Computed values

- the reaction HfH(cyclo[CCHCHCHCH])Cp(NH)Cl* → HfHCp(NH)Cl* + cyclo[CCHCHCHCH]* on Hf/N-terminated HfN(100): rev-vdW-DF2 (remark: the saddle has no imaginary mode on a rigid slab) stretched Hf-C bond length in the TS geometry (bond breaking) 4.38 Å, q_ads(TS), net Bader charge -2.03 e, ZPE correction to the forward barrier 0.01 eV
- Ge monovacancy in the vicinity of the Si0.75Ge0.25(110)/SiO2 interface with Si0.75Ge0.25 epitaxially strained to Si, 2.9 Å deep on the Si0.75Ge0.25 side of interface 1, site with 1 Ge and 3 Si bonds, E_F = E_VBM(Si0.75Ge0.25), μ from Ge: HISS (remark: one site in one model; a nearby site is lower; a lower state of another sort isn't counted; not checked against measurements) ΔE_f, charge state +1 4.12 eV